Computed values

K2SnCl6 [Fm-3m], at 1 GPa
functional: RPBE
remark: doubtful
hole mass (harmonic mean over directions): 1.311 m_e